Calculated properties

YAgGe (space group P-62m, No. 189) (-1% uniaxial deformation along [11-20]) was studied in DFT (r2SCAN) (remark: doubtful: the k-mesh, or the interpolation on it, may be too coarse), where its density of states within about 0.2 eV of the Fermi energy equals 0.101 states/eV per atom.